Calculated properties

[r2SCAN meta-GGA] Cm2CoB3 (P6/mmm) (remark: the magnetic order is undecided): largest atomic moment = 6.69 μB, magnetisation = 0.87 T, size of the spin polarisation at Fermi level = 15 %, lead of parallel spins over the best other order = -8 meV per magnetic atom
[r2SCAN meta-GGA] Sn₂K₂Se₃ (No. 198): share of the positive part of the expansion at 300 K that modes with a negative Grüneisen parameter cancel, by r2SCAN = 0.00 %
[r2SCAN+rVV10] Cr₆Se₂S₇ (No. 29): energy of formation = -0.97 eV per atom
[HSE06 hybrid DFT] Co₄ZnS₅ (No. 119): calculated least direct gap = 2.82 eV